DFT results

| Formula | Symmetry | Case | Functional | Remark | Result |
|---|---|---|---|---|---|
| a shorted capacitor of polar (Pca21) Hf0.5Zr0.5O2 (001) between Ti-ended TiN(111) electrodes | - | 8 cation planes thick, ordered alloy, rock-salt TiN strained to fit the film, abrupt single-domain model, polarization counted from cubic fluorite, with 1 O removed for each outermost cation at its top interface, at the bottom electrode | spin-polarized r2SCAN+rVV10 on geometries relaxed without spin | the same calculation in r2SCAN+rVV10 missed its lab check; a band edge is near the Fermi level in r2SCAN+rVV10, so carriers may spill into the film; includes any change in the interface's bonding | Δφ_Bn on switching P from pointing toward the electrode to pointing away from it 0.27 eV |
| In4AsP3 | P-43m | interstitial Ru, an ordered alloy | HSE06 | a lower state may be missing; this method missed its lab check on levels | emission linewidth at 300 K for hole capture by the 0 charge state 0.29 eV |
| amorphous oxide with a metal composition of In:Ga:Zn = 2:3:1 | - | In atom (bonded to 5 O at 2.07 to 2.28 Å), defect-free, melt-quenched sample 2 | HSE06 on r2SCAN geometries | such values missed their lab check, which had only other elements; a learned potential made the glass | nuclear quadrupole interaction constant C_Q(¹¹⁵In) 248 MHz |
| monoclinic As2Se3 | P21/c | Sn on the As site (SnAs), Wyckoff position 4e, coordinated by 3 Se at 2.42 Å on average | DD-RSH-CAM | a charge may not be stable; this method missed its lab check on levels | spectral width of the emission at T = 300 K (e⁻ capture, initial q = 0) 0.34 eV |
| an isolated pair of neutral Zn and Xe atoms | - | lowest electronic state found, classical scattering by the repulsive part of the potential, by centre-of-mass energy | scalar-relativistic PBE0 | not checked against measurements | transport cross-section σ_tr at E = 100 eV 4.65 Å²; transport cross-section σ_tr at E = 300 eV 2.91 Å²; transport cross-section σ_tr at E = 1000 eV 1.63 Å²; transport cross-section σ_tr at E = 3000 eV 0.855 Å² |
| gaseous Ru(OMe) | - | name: methoxoruthenium | ωB97X-D3(BJ) | - | net Hirshfeld charge on the Ru atom 0.29 e; Hirshfeld (stockholder) charge of coordinated methoxide -0.29 e; Hirshfeld N_α − N_β for the Ru atom 2.81; Hirshfeld spin density on the methoxy group 0.19 |
| clean TiN(100) surface | - | N atom (bonded to C and N, and to Ti of the surface) of intact adsorbed 1,2,4-triazole, θ = 0.86 nm⁻² | RPBE ΔSCF on r2SCAN+rVV10 geometries | its lab check passed, but had no case like this | nitrogen 1s electron binding energy below the Fermi level after calibration against a single experimental peak 400.30 eV; N 1s relative binding energy (substrate line set to zero) 3.08 eV |
| an isolated pair of neutral He and Ir atoms | - | lowest electronic state found, relative to the separate atoms | scalar-relativistic CCSD(T) | not checked against measurements; lacks spin-orbit coupling, which matters here | two-body interaction energy at 2.4 Å separation 0.420 eV; two-body interaction energy at 2.6 Å separation 0.176 eV; two-body interaction energy at 2.8 Å separation 0.098 eV |
| C15 ZrMo2 | Fd-3m | DFT-r2SCAN optimised crystal structure | LAK | - | ρ₀λ figure of merit in the constant-mean-free-path approximation 12.3 ×10⁻¹⁶ Ω m² |
| amorphous La2Si2O7 | - | reaction La-O + H2O → La-OH + H-O of one molecule with one La-O bond, at one 2.75 Å bond picked for a low transition state, with the attacked La bonded to 8 O, and the leaving O to 1 Si and 2 La at angles of 92° and 98° to the bond | rev-vdW-DF2 on r2SCAN+rVV10 geometries | the same calculation in r2SCAN+rVV10 missed its lab check on reaction energies; a learned potential made the glass; other bonds change too; the search is unsure in glasses with a metal; the attacked bond doesn't fully break; the product is barely a minimum | ΔE_rxn (vs. free molecule + empty glass, negative = favourable) -0.61 eV |
| gas-phase reaction [ZnClBr]2 → 2 ZnClBr | - | - | a collision-limit estimate on r2SCAN-D4//PBE0-D3(BJ) | not checked against measurements | maximum possible log10 k∞ at 200 °C, k∞ in s⁻¹ 7.0; maximum possible log10 k∞ at 300 °C, k∞ in s⁻¹ 8.8; maximum possible log10 k∞ at 400 °C, k∞ in s⁻¹ 10.1 |
| the reaction PhEt* → cyclo[C(CH2CH2)CHCHCHCHCH]* + H* on Ru(10-15) | - | PhEt: ethylbenzene | optB88-vdW//rev-vdW-DF2 | not checked against measurements | reaction energy E_rxn, non-interacting separate adsorbates -0.32 eV |